r2SCAN predicts that VNi5 (C2/m, #12) has a ΔHf of -0.13 eV/atom.
PBEsol predicts that BaPdBi2 (Cmcm) has a ΔHf of -0.69 eV/atom.